the cyclo-CCHCHCHCHCH adsorption structure on Cu(111) was studied in optB88-vdW//rev-vdW-DF2 (remark: the same calculation in rev-vdW-DF2 missed its lab check), where its formation energy relative to CH₄(g) and H₂(g) equals 6.80 eV.
Within HISS, one N atom replacing one O atom in amorphous In-Zn oxide (In:Zn atomic ratio 1:2) (at an O site originally bonded to Zn at 1.96 Å, In at 2.22 Å, In at 2.23 Å, In at 2.26 Å, Fermi level at the conduction band minimum, against ½N2 and ½O2) (remark: a learned potential made the glass; not checked against measurements, and a related check on crystals missed; one site in one model) is found to have a formation energy in charge state +1 of 6.40 eV and a formation energy in charge state -1 of 3.78 eV.
the O-site F dopant in amorphous InGaZnO (In/Ga/Zn = 2/1/3) (at an O site originally bonded to Zn at 1.98 Å, Zn at 2.02 Å, In at 2.07 Å, In at 2.23 Å, Fermi level at the conduction band minimum, against ½F2 and ½O2) was studied in r2SCAN (remark: a learned potential made the glass; not checked against measurements; one site in one model; in a larger cell the conduction band may take its electrons; includes a lasting rearrangement of the glass), where its formation energy in charge state -1 equals 1.98 eV.
interstitial molecular O₂ in amorphous indium gallium oxide (In:Ga = 1:1) (mean over sites beside voids, Fermi level at the conduction band minimum, against O2 gas) was studied in HSE06 (remark: a learned potential made the glass; not checked against measurements, and a related check on crystals missed; without dispersion), where its formation energy in charge state 0 equals 1.25 eV, its formation energy in charge state -1 equals 0.59 eV and its formation energy in charge state -2 equals 0.09 eV.
cyclo[CH(SiI)CHCHCHCH] on Si-terminated IrSi(011) (axes b < a < c) was studied in rev-vdW-DF2 (remark: this method missed its lab check), where its E_form using HI, SiH₄, CH₄ and H₂ gases as references equals 2.44 eV.
Within r2SCAN+rVV10//rev-vdW-DF2, SiH₃SiH on Si-terminated HfSi(210) (b < c < a setting) (remark: the same calculation in rev-vdW-DF2 missed its lab check; an adsorbate has partly split) is found to have a formation energy relative to SiH₄(g) and H₂(g) of -1.33 eV.
extra O atom at an interstitial site near the SiO₂/Si₃N₄ interface (3.2 Å into the amorphous Si3N4 from interface 1, bonded to 2 Si at charge 0, bonded to 2 Si at charge -2, Fermi level at the VBM of amorphous Si3N4, against O2 molecules) was studied in HSE06 (remark: one site in one model; not checked against measurements), where its defect formation energy in charge state 0 equals -3.29 eV.
Within RPBE//rev-vdW-DF2, CH₃O on CH₂CHCH₂-precovered Mo(110) (2.7 CH₂CHCH₂/nm²) (1.12 nm² cell) (remark: the same calculation in rev-vdW-DF2 missed its lab check on clean surfaces) is found to have a formation energy E_f with respect to gaseous CH₄, H₂O and H₂ of 0.58 eV and an E_ads − E_ads(clean surface), positive if weaker of 0.27 eV.
CH3C(CH)OH adsorbed on Rh(111) was studied in r2SCAN+rVV10//rev-vdW-DF2 (remark: the same calculation in rev-vdW-DF2 missed its lab check; the slab's lower magnetic state isn't used), where its formation energy E_f with respect to gaseous CH₄, H₂O and H₂ equals 2.44 eV.
Within r2SCAN+rVV10//rev-vdW-DF2, OH adsorbed on Ir(111) precovered with 13.6 F per nm² (1.03 nm² cell) (remark: the same calculation in rev-vdW-DF2 missed its lab check on clean surfaces) is found to have a formation energy relative to H₂O(g) and H₂(g) of -0.35 eV and an E_ads − E_ads(clean surface), positive if weaker of -0.45 eV.
SiH₂OC(CH₃)(CHC(CH₃)(O)) on CoSi₂(110) terminated by both Co and Si was studied in rev-vdW-DF2 (remark: this method missed its lab check), where its E_form using CH₄, H₂O, SiH₄ and H₂ gases as references equals 2.56 eV.
OH on Si-terminated RhSi(011) in the MnP structure, indexed with b < a < c was studied in rev-vdW-DF2 (remark: this method missed its lab check), where its formation energy relative to H₂O(g) and H₂(g) equals -1.22 eV.
Within HISS, interstitial N₂ in a-In₂O₃ (at a site beside a void where it rests at charge 0 as an N2 molecule, with N bonded to In at 2.60 Å, and N bonded to no metal, Fermi level at the conduction band minimum, against N2 gas) (remark: a learned potential made the glass; not checked against measurements; without dispersion; one site in one model) is found to have a formation energy in charge state 0 of 1.65 eV.
Within optB88-vdW//rev-vdW-DF2, SiClN(CH₃)₂ adsorbed at the Ni-terminated (100) face of δ-Ni₂Si, with axes b < a < c (remark: the same calculation in rev-vdW-DF2 missed its lab check) is found to have a formation energy with gas-phase CH₄, NH₃, SiH₄, HCl and H₂ molecules as reference of -1.14 eV.
Within HSE06, N on O's site in amorphous InGaZnO4 (at an O site originally bonded to Zn at 1.91 Å, In at 2.09 Å, In at 2.18 Å, In at 2.27 Å, Fermi level at the conduction band minimum, against ½N2 and ½O2) (remark: a learned potential made the glass; not checked against measurements, and a related check on crystals missed; one site in one model) is found to have a formation energy in charge state +1 of 6.62 eV and a formation energy in charge state -1 of 3.64 eV.
Within DD-PBE0, O at an interstitial site in amorphous In-Ga-Zn oxide (In:Ga:Zn = 2:1:2 at. ratio) (at a site where it rests at charge 0 as a peroxide ion, with O bonded to Zn at 2.00 Å, In at 2.14 Å, and O bonded to Zn at 1.93 Å, In at 2.27 Å, Fermi level at the conduction band minimum, against ½O2) (remark: a learned potential made the glass; not checked against measurements, and a related check on crystals missed; a single hole may be bound too weakly; one site in one model) is found to have a formation energy in charge state -1 of 0.35 eV.